- H2SeO4 (space group #19): LDA conduction-band effective mass 0.61 m₀
- W3MoSe12 (space group #75): PBEsol conduction-band effective mass 0.32 m₀
- Sn3Zn2CdS3Se3 (space group #157): PBEsol conduction-band effective mass 0.36 m₀
- 3R-ScAgO2: PBEsol conduction-band effective mass 0.58 m₀
- Mo4S4SeTe3 (space group Cm): GLLB-SC (remark: doubtful: the gap is so narrow that the bands may be inverted) conduction-band effective mass 0.61 m₀
- GaAlN2 (space group #8), +1% (010) biaxial strain: PBE conduction-band effective mass 0.23 m₀
- YSc2In2N5 (space group #71), +0.8% (001) biaxial strain: PBE conduction-band effective mass 0.15 m₀
- Ga3AlP3As (space group #8), +1.5% (001) biaxial strain: PBE+D3(BJ) conduction-band effective mass 0.10 m₀
- BiSbSe3, 2D sheet, +2.4% equibiaxial in-plane strain: LDA conduction-band effective mass 0.10 m₀
- Ga3AlO6 (space group #146), under biaxial strain of +4.5% in the (0001) plane, other dimensions fixed: PBE conduction-band effective mass 0.21 m₀
- YAlO3 (space group Imma): PBE conduction-band effective mass 0.81 m₀
- Mg7ZnO8 (space group #65), [100] axis strained uniaxially by -2.25%: PBE conduction-band effective mass 0.35 m₀
- Janus SnSSe, -0.5% (0001) biaxial strain: LDA conduction-band effective mass 0.31 m₀
- Mg5Cd2O7 (space group #139): PBE conduction-band effective mass 0.26 m₀
- polar orthorhombic hafnium oxide (space group #29), +3% strain along [100], no Poisson relaxation: PBE (remark: doubtful) conduction-band effective mass 1.59 m₀
- W2Mo2S7Se (space group #6), under biaxial strain of -2.4% in the (001) plane, other dimensions fixed: r²SCAN+D3(BJ) (remark: doubtful) conduction-band effective mass 0.69 m₀
- Pb2TiSnO6 (space group #25), +0.5% (010) biaxial strain: PBE conduction-band effective mass 0.62 m₀
- Pb3SO6, sheet: GLLB-SC conduction-band effective mass 0.60 m₀
- InB5N6 (space group #8): PBE conduction-band effective mass 0.45 m₀
- ilmenite-type magnesium metastannate: r2SCAN conduction-band effective mass 0.32 m₀
- CsRbGa6 (space group #8): PBEsol (remark: doubtful: the gap is so narrow that the bands may be inverted) conduction-band effective mass 0.46 m₀
- Ca2ScVO6 (space group I4/m), -1% biaxial strain in the (001) plane: r²SCAN+rVV10 conduction-band effective mass 1.07 m₀
- Sr3MgPtO6 (space group R-3c), +1.6% uniaxial strain along [1-100]: mBJ (remark: doubtful) conduction-band effective mass 5.14 m₀
- PbGeO2 (space group #8), P = 8 GPa: GLLB-SC conduction-band effective mass 0.35 m₀